Simulation summary

crystal & space group & method & volume [Å³ per atom] \\
\hline
InClBr2 & P1 & r2SCAN+D3(BJ) & 30.0 \\
AuAsTe$_{4}$ & C2/m & MACE-MPA-0 (machine-learned potential) & 27.4 \\